Computed values

r²SCAN+D3(BJ)-ATM run on CdZrO3 (space group Pnma) (remark: without LO-TO splitting) finished: highest optical phonon frequency at Γ = 758 cm⁻¹
PBEsol run on TaCr2Mn (space group #216), biaxial ε∥ = -1.2%, (111) plane finished: DOS within ~0.2 eV of EF = 0.664 states/eV per atom, avg. Fermi velocity vF = 2.387 10⁵ m/s, E_strain = 4.015 meV per atom, half-trace of the in-plane stress tensor (compression negative) = -4.346 GPa